formula; space group; method; E_form [eV/atom]
Cs2NaNiF6; C2/m, no. 12; r2SCAN+U; -2.65
HfZrTiPd4As4; Pm; r2SCAN; -0.85
AgAu4Zn7; P-1, no. 2; r2SCAN; -0.13
CaPd4P2; P4_2/mnm, no. 136; r2SCAN; -0.79
Ru2InGe; P4/mmm, no. 123; r2SCAN; -0.13
Ca6MgNi; R-3m, no. 166; r2SCAN; 0.05
Cs4CaSn3Cl12; Im-3m, no. 229; r2SCAN+rVV10; -1.94
Hf3Co7Ni2; R-3m; r2SCAN; -0.25
K2TbYTe4; P2/m, no. 10; r2SCAN+rVV10; -1.67
Na2SnGeCl6; R3, no. 146; r2SCAN+rVV10; -1.48
CaSnS3; P2_1/c, no. 14; r2SCAN+rVV10; -1.20
Rb2MgSnTe4; I-42m, no. 121; r2SCAN+rVV10; -0.93
Mg2CdBr6·12H2O; R-3, no. 148; r2SCAN+rVV10; -1.21
Nb2Mo3; P4/mmm, no. 123; r2SCAN; -0.11
KSr2NpBr8; P2/m; r2SCAN+U; -2.16
C10H9Cl2N3O5; P-1; r2SCAN+rVV10; -0.41